monoclinic CsLuC2O6 in C2/c (at 10 GPa) was studied in MS2 (remark: doubtful), where its hole mass (harmonic mean over directions) equals 3.118 m_e. monoclinic TaVO5 in Pm (on the lattice of TaNbO5) was studied in PBEsol+U (remark: doubtful), where its hole mass (harmonic mean over directions) equals 2.517 m_e.